Calculated properties

Formula & Space group & Case & measured & Functional & Remark & Result \\
\hline
SrMnNO2 & #123 & - & - & DFT-PBE & - & density ρ 5.442 g/cm³; average nearest-neighbor distance 2.061 Å; a-axis lattice constant 3.983 Å; cell length c 3.626 Å; average distance from the Mn site to its 6 nearest neighbors 1.932 Å \\
Th2Zn & #140 & - & a = 7.62, c = 5.64 Å (C16) & DFT (r2SCAN) & - & density ρ 10.89 g/cm³; average nearest-neighbor distance 3.049 Å; a-axis lattice constant 7.656 Å; cell length c 5.509 Å; average distance from the Zn site to its 10 nearest neighbors 3.108 Å \\
Sc3GaN4 & Pm-3m & - & - & DFT-PBEsol & - & density ρ 4.979 g/cm³; average nearest-neighbor distance 2.215 Å; a-axis lattice constant 4.430 Å; average distance from the Sc site to its 6 nearest neighbors 2.215 Å \\
ZrWS4 & #10 & - & - & rev-vdW-DF2 & - & density ρ 5.735 g/cm³; average nearest-neighbor distance 2.462 Å; a-axis lattice constant 5.819 Å; b lattice parameter 3.395 Å; cell length c 5.911 Å; conventional-cell β 90.23 ° \\
TaGe & #194 & - & - & DFT-PBE & - & density ρ 12.36 g/cm³; average nearest-neighbor distance 2.728 Å; a-axis lattice constant 3.086 Å; cell length c 8.263 Å; average distance from the Ta site to its 6 nearest neighbors 2.728 Å \\
Ag & Fm-3m & -1.5% uniaxial strain along [110] & unstrained Ag (cubic close-packed, Fm-3m): density 10.5 g/cm³ & DFT-PBEsol & - & density ρ 10.82 g/cm³; average nearest-neighbor distance 2.822 Å; shortest bond length from Ag to its first coordination sphere 2.822 Å; longest Ag bond length in the first coordination shell 2.872 Å; mean transverse strain ε_trans 0.569 % \\
ReSeTe & P-6m2 & - & - & rev-vdW-DF2 & - & density ρ 9.544 g/cm³; average nearest-neighbor distance 2.621 Å; a-axis lattice constant 3.463 Å; cell length c 13.16 Å; average distance from the Re site to its 6 nearest neighbors 2.621 Å \\
Sb2RuFeO6 & Pmm2 & - & - & DFT-PBEsol & doubtful & density ρ 6.468 g/cm³; average nearest-neighbor distance 1.952 Å; a-axis lattice constant 3.674 Å; b lattice parameter 7.459 Å; cell length c 4.651 Å; average distance from the Sb site to its 8 nearest neighbors 2.494 Å \\